First-principles data

- Li₄Co₃FeP₄O₁₆ (Pm, No. 6): r²SCAN+U volumetric mass density 3.72 g/cm^3, energy above the lowest-energy combination of other phases 1 meV per atom
- BeGeN₂ (Pna2₁, No. 33): DFT (r2SCAN) volumetric mass density 4.96 g/cm^3, energy above the lowest-energy combination of other phases -161 meV per atom, E_coh 5.08 eV/atom
- Zn₂HgSeS₂ (Cmc2₁, No. 36): r²SCAN+rVV10 volumetric mass density 5.93 g/cm^3, energy above the lowest-energy combination of other phases 47 meV per atom, E_coh 2.85 eV/atom
- Zr₃Sc₂N₄ (P3̄m1, No. 164): DFT (r2SCAN) volumetric mass density 5.78 g/cm^3, E_coh 6.71 eV/atom, DOS at EF 0.266 per eV per atom